rev-vdW-DF2//r2SCAN+rVV10 gives TiI4 adsorbed on a full inhibitor layer of butanethiol (bound by BuSH → C4H9S* + ½ H2; 5.7 per nm²) on bare Ru(0001) (1.57 nm² cell) (remark: not checked against measurements) an adsorption energy for molecular (undissociated) adsorption, negative if favorable of -0.69 eV. rev-vdW-DF2//r2SCAN+rVV10 predicts that the reaction Si(NCO)4 → Si(NCO)3* + NCO* at a full inhibitor layer of butanethiol (bound by BuSH → C4H9S* + ½ H2; 5.9 per nm²), less one molecule per cell, on clean Mo(110) surface (in-plane cell area 1.54 nm²) (remark: not checked against measurements; the inhibitors move aside, over an unknown barrier) has an energy change of reaction from isolated reactants to adsorbed products of -0.70 eV. transition-state theory on ωB97M-V//r2SCAN+rVV10 predicts that the reaction [C5H7O2]* + HfCpCl3 → Cl* + [C5H7O2]Hf(C5H5)Cl2* (HfCpCl3 = trichloro(cyclopentadienyl)hafnium) at a full inhibitor layer of acetylacetone (enol) (bound by Hacac + OH* → C5H7O2* + H2O; 3.3 per nm²) on amorphous HfO₂ surface bearing 6.7 OH groups per nm² (cell footprint 1.19 nm², gas pressure set to 10 Pa) (remark: not checked against measurements; from a constrained structure, not a true saddle; in the adsorbed product the ligand only bridges to the surface; one patch of a glass that a learned potential made; the product can fall back, so it assumes a further step that takes 1 s; the true top may be higher; with estimated vibrations) has a log10(net TOF / s⁻¹) at 150 °C, without competing reactions of -10.0, a log10(net TOF / s⁻¹) at 250 °C, without competing reactions of -10.9 and a log10(net TOF / s⁻¹) at 350 °C, without competing reactions of -11.6. transition-state theory on r2SCAN+rVV10 predicts that MoO2Cl2 adsorbed on a full inhibitor layer of (dimethylamino)dimethyl(octyl)silane (bound by SiMe2(nOct)(NMe2) + H* → SiC10H23* + C2H7N; 2.7 per nm²) on amorphous Al₂O₃ surface bearing 7.2 OH groups per nm² (cell footprint 1.11 nm², gas pressure set to 10 Pa) (remark: not checked against measurements; one patch of a glass that a learned potential made; the slab has a lower form; with estimated vibrations) has a log10(θ) at adsorption-desorption equilibrium for the intact molecule, 400 °C, reactions ignored of -8.7.